At the r2SCAN+rVV10 level, Sr₂SnSe₄ (Ama2, #40) shows a density ρ of 4.79 g cm⁻³, a formation energy with respect to competing phases of 13 meV per atom and a cohesive energy of 4.12 eV atom⁻¹. According to the study of doping limits (r2SCAN, against HSE06's band edges), BaMgO₂ (Cmcm, #63) has an n-type doping limit below the CBM of -0.15 eV. At the r2SCAN+rVV10 level, Mg23Zn8ReTe32 (P-42m) shows a magnetic moment per atom of 0.00 μ_B/atom. According to r2SCAN, Eu₅Ru₂O₁₂ (C2/m, #12) has a B0 of 144 GPa. At the r2SCAN level, Y3Ni4As4 (Immm) shows a formation energy per atom of -1.03 eV atom⁻¹. According to r2SCAN+rVV10, a (111)-oriented surface of B32 LiGa has a surface formation energy of 0.71 J m-2. According to r2SCAN+U, a (121)-oriented surface of orthorhombic CaMnO₃ has an energy of adsorption Ead of H bound to an anion of -2.13 eV. At the r2SCAN+rVV10 level, Ba₃Sn₄Bi (I4/mcm, #140) shows a density ρ of 6.43 g cm⁻³, a formation energy with respect to competing phases of 17 meV per atom, a cohesive energy of 3.69 eV atom⁻¹ and a DOS at EF of 0.56 per eV per atom. At the r2SCAN level, the (112) surface of HoRh2Sn (I4/mmm) shows a surface formation energy of 1.15 J m-2. At the r2SCAN level, the (112) surface of TiPdSi (Pnma) shows a surface formation energy of 2.03 J m-2. At the r2SCAN level, Mg₃Ag₇In₂ (I4/mmm, #139) shows a formation energy per atom of -0.15 eV atom⁻¹. According to band alignment (HSE06, as a correction to r2SCAN+rVV10), the (010) surface of MgIn2GeN4 (Pmn21) (against: InP) (remark: about 0.3 eV more on a face of like energy) has an E_CBM − E_CBM(InP) for the most stable facet in HSE06 of 0.33 eV. According to the study of a defect (r2SCAN, against HSE06's band edges, with one trapped carrier's self-interaction removed), Sb replacing Te in Bi₂TeO₆ (Cmce, #64) has a ΔHf of the defect at EF = E_VBM + Eg/2 in its most favorable growth limit of 0.68 eV. At the r2SCAN level, ErPd3Zn2 (P63/mmc) shows an elastic shear modulus of 35 GPa and an elastic modulus (E) of 96 GPa. At the r2SCAN, with faces that a learned potential relaxed and DFT didn't level, Ca₃InN₃ (P6₃/m, #176) shows an E_form of a 5 nm particle from MLFF-relaxed slabs not re-relaxed in DFT of -0.592 eV atom⁻¹. At the LDA level, La₄Ni₃Ir (Pmm2, #25) shows a formation energy per atom of -0.39 eV atom⁻¹.